Computed values

According to GGA-PBEsol, Si diffusion along the Σ5 (001) twist grain boundary in fcc Rh (remark: the same calculation in r2SCAN missed its lab check) has a migration barrier of the pair of substitutional Si and a vacancy on Rh sites (along [310]) of 0.74 eV, a migration barrier of the pair of substitutional Si and a vacancy on Rh sites (along [-130]) of 0.72 eV, a migration barrier of the Si interstitial or interstitialcy (along [310]) of 1.62 eV and a migration barrier of the Si interstitial or interstitialcy (along [-130]) of 1.62 eV.